First-principles data

We ran r2SCAN meta-GGA on Li$_{3}$SbS$_{3}$ (R$\bar{3}$) ((0001) biaxial strain, ε$_{∥}$ = +2%, ε$_{⊥}$ = 0) and found that its orientationally averaged effective hole mass (harmonic average) is 0.858 m_e, its E$_{strain}$ is 3.235 meV atom⁻¹ and its mean in-plane normal stress in the tension-positive convention is 1.214 GPa.
When S (C2/c) (+1.5% shear strain between [010] and [001]) is calculated with DFT-LDA, the orientationally averaged effective hole mass (harmonic average) is 0.309 m_e, the E$_{strain}$ is 0.245 meV atom⁻¹ and the shearing stress (τ) is 0.241 GPa.
We ran r²SCAN+D3(BJ) on C2H7N3O2 (P-1) (at 1 GPa) (remark: doubtful) and found that its orientationally averaged effective hole mass (harmonic average) is 3.138 m_e.
We ran r2SCAN meta-GGA on C$_{6}$H$_{2}$Cl$_{2}$O$_{4}$ (P2$_{1}$/c) ((001) biaxial strain, ε$_{∥}$ = +2%, ε$_{⊥}$ = 0) and found that its orientationally averaged effective hole mass (harmonic average) is 3.624 m_e.
When Cs$_{4}$Pd$_{2}$Te$_{3}$Se (Cmc2$_{1}$) (ordered, space group Cm, 50% unlike pairs) is calculated with optPBE-vdW, the orientationally averaged effective hole mass (harmonic average) is 1.949 m_e.
When Li4Sr4Bi3Sb (I4mm) (+0.75% uniaxial strain along [100]) is calculated with GLLB-SC, the orientationally averaged effective hole mass (harmonic average) is 0.247 m_e.
When CaInAlSe$_{4}$ (I$\bar{4}$) (-1% isotropic strain within the (100) plane) is calculated with OFR2 (remark: doubtful), the orientationally averaged effective hole mass (harmonic average) is 1.146 m_e.
When LaRbSe₂ (R3̄m, no. 166) (on the lattice of RbLaS2) is calculated with WC, the orientationally averaged effective hole mass (harmonic average) is 0.564 m_e.
We ran r2SCAN meta-GGA on Mg2BeCd3Te6 (P3m1) (-1% biaxial strain in the (0001) plane) and found that its orientationally averaged effective hole mass (harmonic average) is 0.344 m_e, its E$_{strain}$ is 1.593 meV atom⁻¹ and its mean in-plane normal stress in the tension-positive convention is -0.722 GPa.
We ran r2SCAN meta-GGA on Tl3SeO4F (I4/mcm) (-1.2% uniaxial strain along [001]) and found that its orientationally averaged effective hole mass (harmonic average) is 0.879 m_e, its E$_{strain}$ is 0.287 meV atom⁻¹ and its axial stress under uniaxial loading (tensile positive) is -0.338 GPa.
When rock-salt RbF (Fm$\bar{3}$m) is calculated with AM05 (remark: doubtful), the orientationally averaged effective hole mass (harmonic average) is 3.106 m_e.
We ran DFT (PBEsol) on Au$_{3}$NbS$_{3}$Se (R3m) (constrained to the Ag$_{3}$NbS$_{3}$Se lattice) and found that its orientationally averaged effective hole mass (harmonic average) is 0.474 m_e, its Voigt–Reuss–Hill shear modulus is 20.50 GPa, its Hill-averaged Young's modulus is 51.24 GPa, its elastic stiffness coefficient c$_{11}$ is 60.98 GPa and its elastic stiffness coefficient c$_{12}$ is 19.53 GPa.
When hexagonal SrNiO$_{3}$ (+2.4% isotropic strain within the (11$\bar{2}$0) plane) is calculated with AM05 (remark: doubtful), the orientationally averaged effective hole mass (harmonic average) is 3.344 m_e.
When O (Pnnm) is calculated with r²SCAN+D3(BJ) (remark: doubtful), the orientationally averaged effective hole mass (harmonic average) is 4.385 m_e.
When ScGe$_{3}$O$_{6}$H$_{3}$ (R3m) (at a pressure of 1.5 GPa) is calculated with DFT (PBEsol), the orientationally averaged effective hole mass (harmonic average) is 3.172 m_e.
When Au2Al2S3Te (C2) is calculated with HSE06 hybrid DFT, the orientationally averaged effective hole mass (harmonic average) is 0.593 m_e.